{"compound": "two-atom system of uncharged Ge and Xe in free space", "system": "lowest electronic state found, head-on collision, by centre-of-mass energy", "method": "scalar-relativistic PBE0", "remark": "not checked against measurements", "turning-point distance for a collision energy of 1000 eV [Å]": 0.664, "turning-point distance for a collision energy of 3000 eV [Å]": 0.4694}
{"compound": "NiAl", "space_group": "Pm-3m", "system": "Zn migration by the vacancy mechanism, on Ni's site, paired with a vacancy of Ni", "method": "DFT-r2SCAN", "μ(Zn) at the transition state [Bohr magnetons]": 0.0, "defect relaxation volume in the saddle-point configuration [Å³]": 8.0, "shortest Zn–Al separation in the transition-state geometry [Å]": 2.53, "shortest Zn–Ni separation in the transition-state geometry [Å]": 2.81}
{"compound": "aluminum- and germanium-doped HfO2 in the nonpolar Pbcn o-phase (12.5% and 6.25% of cation sites, respectively) with a compensating oxygen deficiency of 3.12% of the O sites", "system": "stress-free, one quasi-random Hf26Al4Ge2O62 cell", "method": "DFT-PBEsol", "remark": "not checked against measurements", "smallest pseudocubic lattice constant [Å]": 4.856, "middle pseudocubic lattice parameter [Å]": 5.125, "longest pseudocubic axis [Å]": 5.602}
{"compound": "elementary step N2H4* + * → NH2NH* + H* on Rh(111)", "method": "r2SCAN+rVV10//rev-vdW-DF2", "remark": "the same calculation in rev-vdW-DF2 missed its lab check; the slab's lower magnetic state isn't used", "activation energy (E_a) relative to the adsorbed reactant state [eV]": 0.88, "transition-state energy referenced to the vapour-phase reactant [eV]": -0.88}
{"compound": "gas-phase dissociative ionization e⁻ + Ru(CO)3(py) → Ru(CO)2(py)⁺ + CO + 2 e⁻", "system": "py: pyridine", "method": "B2GP-PLYP-D3(BJ)//ωB97X-D3(BJ)", "remark": "not checked against measurements", "thermodynamic threshold (T = 0 K) [eV]": 8.42}
{"compound": "dipolar dissociation (DD) channel e⁻ + MoF5 → F⁻ + [MoF4]⁺ + e⁻ (gas phase)", "method": "PBE0-D3(BJ)//ωB97X-D3(BJ)", "remark": "not checked against measurements", "thermodynamic threshold (T = 0 K) [eV]": 10.19}
{"compound": "H2(a) → 2 H(a) over Mo(321) predosed with C to 7.2 atoms/nm²", "system": "1.11 nm² cell", "method": "RPBE//rev-vdW-DF2", "remark": "the surface itself rearranges; the clean surface's value is doubtful", "ΔΔE_TS (covered − clean, each vs. gas phase) [eV]": 0.06}
{"compound": "NH2OH-induced Si-O bond rupture in the Si(OH)F2-OSiH3 cluster model of SiO2 in aqueous media with the reagent's O as the donor atom", "system": "3 further explicit waters, etchant at 1 mol/L, an alternative to the lowest path found, associative path", "method": "ωB97M-V/C-PCM//B3LYP-D4", "remark": "this method missed its lab check", "ΔG‡(25 °C, largest rise from reactants or any earlier minimum) [kJ/mol]": 73.4}
{"compound": "titanium aluminum nitride TiAlN2", "space_group": "I41/amd", "system": "interstitial Ru diffusion, an ordered alloy", "method": "RPBE on r2SCAN geometries", "remark": "not checked against measurements", "energy barrier for migration parallel to [100] [eV]": 1.48, "3D migration barrier [eV]": 1.67, "solution energy at the highest saddle point, relative to bulk Ru [eV]": 9.94}
{"compound": "HF adsorbed on fluorinated monoclinic ZrO2(001), with 7.5 bridging F per nm²", "system": "coverage 0.93 per nm², reacted: split into F (on Zr) and H (on O), 1 F-H bond opened", "method": "r2SCAN+rVV10", "nonlocal dispersion contribution to the adsorption energy [eV]": -0.11}
{"compound": "Na-Cd-Pb compound Na2CdPb", "space_group": "F-43m", "system": "r2SCAN structure", "method": "PBEsol + Boltzmann transport with a constant mean free path", "remark": "not checked against measurements", "[ρ(B) − ρ(0)]/ρ(0) (orbital, B ⊥ J, mean of three axes, Bλ = 100 T nm) [%]": 3.8, "[ρ(B) − ρ(0)]/ρ(0) (orbital, B ⊥ J, mean of three axes, Bλ = 1000 T nm) [%]": 120, "orbital Δρ_∥/ρ_0 averaged over three axes at Bℓ = 100 T·nm [%]": 3.9, "orbital Δρ_∥/ρ_0 averaged over three axes at Bℓ = 1000 T·nm [%]": 70}
{"compound": "gas-phase reaction MoCl3(NH2)2 → MoCl3(NH2) + NH2", "method": "a collision-limit estimate on CCSD(T)//PBE0-D3(BJ)", "remark": "not checked against measurements", "log10 of an upper bound on the high-pressure rate constant in s⁻¹ at 200 °C": -7.6, "log10 of an upper bound on the high-pressure rate constant in s⁻¹ at 300 °C": -2.9, "log10 of an upper bound on the high-pressure rate constant in s⁻¹ at 400 °C": 0.4}
{"compound": "second intermediate in the aqueous cleavage of the Si-O bond of Si(CH=CH2)(OH)2-OSiH3 (a cluster model of a low-k film or a silane's monolayer) by H3PO4", "system": "3 further explicit waters, etchant at 1 mol/L, associative path; at this point: adduct", "method": "B3LYP-D4/C-PCM", "Si-O bond distance (bond to the leaving group) [Å]": 2.006}
{"compound": "gas-phase reaction HfCl4(PH3) → HfCl4 + PH3", "method": "a collision-limit estimate on CCSD(T)//PBE0-D3(BJ)", "remark": "not checked against measurements; at the collision or kT/h limit", "log10 of an upper bound on the high-pressure rate constant in s⁻¹ at 300 °C": 13.1}
{"compound": "antipolar o-Hf0.5Zr0.5O2 (Pbca) containing 6.25% Al and 3.12% Si on a cation basis plus compensating V_O on 1.56% of the O sublattice", "system": "stress-free, one quasi-random Zr15Hf14Al2SiO63 cell", "method": "DFT-r2SCAN", "remark": "not checked against measurements; the polar phase is strongly distorted", "ΔE relative to the polar Pca2_1 phase [meV per formula unit]": 13.6}
{"compound": "inward diffusion of H at the Cu(111) surface", "system": "2.0 H atoms/nm², from its most stable site on the surface to that up to 2.15 Å deep", "method": "RPBE on rescaled rev-vdW-DF2 geometries", "zero-point-exclusive overall barrier height [eV]": 0.70}
{"compound": "low-density a-InGaZnO4 model with ρ = 5.24 g·cm⁻³", "system": "O atom (bonded to 3 In and 1 Zn; 3.63 Å from the defect) at interstitial H (charge +1; as a hydroxyl; nearest metals Zn at 2.6 Å, Zn at 2.6 Å, In at 2.8 Å, In at 2.9 Å and Ga at 3.2 Å)", "method": "DFT-r2SCAN", "remark": "such values missed their lab check; a learned potential made the glass", "¹⁷O quadrupolar coupling constant C_Q [MHz]": 2.41, "η (EFG)": 0.42}
{"compound": "B4 ZnO", "system": "N incorporated on the O sublattice (N_{O}), net spin 2 μB at charge +3 and 1 μB at charge +2", "method": "HISS", "remark": "one charge is never the lowest (negative U); such values missed their lab check", "vertical emission energy for radiative electron capture at charge state +3 [eV]": 0.63, "E_abs for hole photoemission to the valence band from q = +3 (vertical) [eV]": 2.83}
{"compound": "interstitial O in amorphous Ga-Zn oxide (Ga:Zn = 1:5)", "system": "at a site where it rests at charge 0 as a peroxide ion, with O bonded to Zn at 2.01 Å, Zn at 2.05 Å, Zn at 2.08 Å, and O bonded to Zn at 2.00 Å, Zn at 2.14 Å", "method": "HSE06 (relaxed in HSE06)", "remark": "a learned potential made the glass; not checked against measurements, and a related check on crystals missed; one site in one model; a lower form of another sort isn't counted", "charge-state transition level (0/−1) under the CBM [eV]": 0.52, "acceptor ionization energy (0/−1) [eV]": 2.07}
{"compound": "a-InGaZnO (In:Ga:Zn = 4:2:3)", "system": "O atom (bonded to 1 In and 2 Ga; 3.44 Å from the defect) at interstitial H (charge -1; as H on metal; nearest metals In at 1.9 Å, In at 1.9 Å, Zn at 3.5 Å, Zn at 3.5 Å and In at 3.6 Å)", "method": "DFT-r2SCAN", "remark": "not checked against measurements; a learned potential made the glass; usually not the lowest form at this charge; includes a lasting rearrangement of the glass; without the cell's charged background, about 0.2 eV higher per unit of positive charge; with the core hole its sign may differ", "initial-state O 1s core-level shift (CLS) from the mean O binding energy in the defect-free film [eV]": 0.31, "O 1s binding energy shift in the initial-state approximation, relative to the same atom without the defect [eV]": 0.11}
{"compound": "4H-SiC", "system": "interstitial Zn diffusion, path: the lowest for long-range travel within one plane, charge 0", "method": "DFT-HSE06", "remark": "not checked against measurements", "E_m [eV]": 0.99}
{"compound": "SiO2(101) surface (α-cristobalite) bearing 4.9 OH/nm² as single silanols", "system": "reaction O-H* + W(NtBu)2(NMe2)2 → O-W(NtBu)2(NMe2)* + HNMe2 (first ligand exchange), 1.63 nm² cell", "method": "ωB97M-V//r2SCAN+rVV10", "remark": "not checked against measurements", "E_ads before reaction (negative = bound) [eV]": -1.17, "ΔE_rxn from the separated reactants to the separated products [eV]": -1.15, "reaction energy ΔE, separated reactants → separated products, at the most favorable site found [eV]": -1.35, "E(adsorbed products) − E(separated reactants), before desorption [eV]": -1.80, "energy cost of desorbing the gaseous product from the surface [eV]": 0.66}
{"compound": "Ti(CH3CH(CH3)O) adsorbed on Al-terminated γ-TiAl(110)", "method": "rev-vdW-DF2", "remark": "this method missed its lab check", "reaction energy to form it from solid titanium and gaseous CH4, H2O and H2 [eV]": 0.56}
{"compound": "an isolated pair of neutral O and Mo atoms", "system": "lowest electronic state found, classical scattering by the repulsive part of the potential, by centre-of-mass energy", "method": "scalar-relativistic LDA", "remark": "not checked against measurements", "σ_MT(E = 100 eV) [Å²]": 2.45, "σ_MT(E = 300 eV) [Å²]": 1.55, "σ_MT(E = 1000 eV) [Å²]": 0.792, "σ_MT(E = 3000 eV) [Å²]": 0.358}